compound  symmetry  functional  colour parameter L*  redness (a*)  CIELAB b*  chroma C*
Y2ScPt7P3  I-4m2, #119  DFT-r2SCAN  77  -2  4  5
InGa6Sn  Amm2, #38  DFT-r2SCAN  94  0.00  -2  2
MnTeS  P3m1, #156  r2SCAN+rVV10  74  -2  4  5
Ca2LaGa6  P6/mmm, #191  DFT-r2SCAN  72  5  1  5
LaZn3  R-3m, #166  DFT-r2SCAN  84  -1  -1  1
Mg3Ni2Cu  Cmmm, #65  DFT-r2SCAN  80  1  -4  4
Hf2RhSi2  P4/mbm  DFT-r2SCAN  75  3  -1  3
Pt5Cu6Au  Cmmm, #65  DFT-r2SCAN  81  5  2  5